Computed values

| formula | symmetry | case | functional | remark | result | experiment |
|---|---|---|---|---|---|---|
| Mg₂Si | P6̄2m | neutral interstitial silicon (Siᵢ), 54-atom cell, Mg-rich | HSE06 | doubtful: it includes the strain energy of another functional's geometry | defect formation energy -0.44 eV | - |
| Ca₃AlO | Pm3̄m | iron on the aluminum site (Fe_Al), 25% Fe | r²SCAN+rVV10 | - | density of states within about 0.4 eV of the Fermi level 0.469 states/eV per atom; spin polarisation near the Fermi level 2.48 %; net spin moment of the cell 5.706 μB; largest spin moment on one atom 3.596 μB | - |
| Rh2Co | P-3m1 | (10-10) surface, 9.1 Å film | PBEsol | - | surface energy 2.69 J/m2 | - |
| AlGaP₂Te₄Se₄ | P1 | - | HSE06 | - | mean electron mass 0.60 m_e | - |
| YRh₃P | I4mm | - | r²SCAN+SOC | doubtful: it includes the strain energy of another functional's geometry | energy of formation -0.99 eV/atom | - |
| chalcopyrite CdSiAs₂ | - | - | GW (G0W0@r²SCAN) | - | theoretical band gap 1.51 eV | band gap = 1.51 eV (chalcopyrite) |
| B2 PdAl | Pm-3m | Pb substituting for Al, 1 in 16 | r2SCAN | - | lattice constant a 3.080 Å; mean distance from the doped site to its 8 nearest neighbours 2.808 Å; change in volume per atom 2.752 % | - |
| AuCuIn₂Te₄ | I4̄ | cadmium on the gold site (Cd_Au), 1 in 5 | BEEF-vdW | doubtful: it includes the strain energy of another functional's geometry | substitution energy -0.47 eV | - |
| rock-salt InP | Fm3̄m | tellurium on the indium site (Te_In), 1 in 27 | r²SCAN+SOC | - | substitution energy 0.84 eV | - |
| FeB-type ZrGe | - | gallium on the germanium site (Ga_Ge), 1 in 16 | HSEsol | - | density of states within about 0.4 eV of the Fermi level 0.270 states/eV per atom | - |
| Ti₃Pd₃Ge₂Si(101̄0) surface | P6̄2m | 17.0 Å film | AM05 | - | work function 3.36 eV | - |
| Zr₃ON | R3c | - | MS1 | doubtful: it includes the strain energy of another functional's geometry | energy of formation -1.83 eV/atom | - |